Compound	Space group	Theory	Remark	Result
Mg2La2Sb2P	I4/mmm	r2SCAN-L	-	mean density of states in a window of roughly ±0.2 eV centred on E_F 0.376 states/eV per atom
Ga2AlSbSe3	Cm	DFT-PBEsol	doubtful: the gap is so narrow that the bands may be crossed or inverted	calculated bandgap 0.09 eV